First-principles data

monoclinic CoPd4 (C2/m, no. 12) | HISS | theoretical band gap: 0.0 eV
rhombohedral Co3Zn (11-20) surface (R-3m, no. 166), 5.0 Å slab | HSE06 | theoretical band gap: 0.0 eV